Computed values

We ran r²SCAN on the erbium arsenide–In2AsP(001) interface and found that its interface energy is 0.998 J/m².
We ran r2SCAN+rVV10 on rhombohedral HgIn(10-14)/tetragonal NbRu(101), fit 2 and found that its work of separation is 2.45 J/m², its shortest distance across is 2.80 Å and its contact potential is -0.243 eV.
When tetragonal diplatinum silicide (101) deposited on monoclinic aluminum niobate (20-1), fit 3 is calculated with r2SCAN+rVV10 with HSE06 band edges (remark: this method failed a lab check: a barrier's change between two metals on one substrate), the electron barrier is 2.60 eV and the hole barrier is 2.52 eV.
We ran r²SCAN on TiZn (space group No. 123) and found that its magnetic moment is 0.00 μB/atom.